Simulation summary

- ordered Hf$_{0.5}$Zr$_{0.5}$O$_2$ (space group Pc), manganese replacing hafnium, polar orthorhombic phase, Hf and Zr in alternate (001) planes, charge 0, spin 3/2, about C1 symmetry, nucleus: Mn with 6 O at 1.85 to 2.06 Å, part of the defect and with the most spin: DFT-HSE06 (remark: transition-metal guests' couplings missed their lab check; the orbital term is left out, and may be large) principal ⁵⁵Mn hyperfine value (smallest in size) -111 MHz, principal ⁵⁵Mn hyperfine value (middle in size) -125 MHz, principal ⁵⁵Mn hyperfine value (largest in size) -135 MHz, core-polarization part of the isotropic ⁵⁵Mn hyperfine coupling -265 MHz